DFT results

When NdNb2O6F [Imma] is calculated with G0W0 with the Bethe-Salpeter equation (from r2SCAN) (remark: 4f levels left out), the lowest direct exciton energy (G0W0+BSE) is 3.75 eV and the calculated Eb of the optical-gap exciton is 0.63 eV.

When Ga₂Pd₁₃ [C2/m] is calculated with r2SCAN, the bulk modulus is 182 GPa.

We ran r2SCAN+U, at the ground state's structure on BaO₃Zn₂ [Immm] and found that its Ce(III) 5d level depth below EC (est.) is -0.27 eV.

Experiment gives WB (tetragonal, I41/amd) a formation enthalpy of -71.1 kJ/mol (298 K). When WB (tungsten monoboride) [I4₁/amd] is calculated with r2SCAN, the formation energy from the elements is 0.83 eV atom⁻¹.